Calculated properties

rVV10 run on Zr2HfNbSe8 (C2/m) finished: compression modulus = 37 GPa
PET-MAD-S 1.6+D3(BJ) (machine-learned potential) run on PoTeSe4 (P2/m) finished: compression modulus = 29 GPa
HSE06 run on Hg4S3Se (I4/mmm) finished: compression modulus = 76 GPa
PET-MAD-S 1.6 (machine-learned potential) run on PdGeTe (Pmn21) finished: compression modulus = 93 GPa
MACE-MPA-0 (machine-learned potential) run on Ta4Cu3AgAl4 (P2/m) finished: compression modulus = 186 GPa
PBEsol run on Sc3In2GaN6 (P-3m1) finished: compression modulus = 203 GPa
PBEsol run on Bi2SbS (R-3m) finished: compression modulus = 63 GPa
SevenNet-0 (machine-learned potential) run on LuSbSe (I4/mmm) finished: compression modulus = 58 GPa
PET-OMAD-S+D3(BJ) (machine-learned potential) run on MgHg2Zn5Te8 (P3m1) finished: compression modulus = 49 GPa
PBEsol run on K2SCl6 (Fm-3m) finished: compression modulus = 16 GPa
PBEsol run on BaSr2CaSeS3 (Pm) finished: compression modulus = 51 GPa
PBEsol run on NbRhPtCu (I-4m2) finished: compression modulus = 251 GPa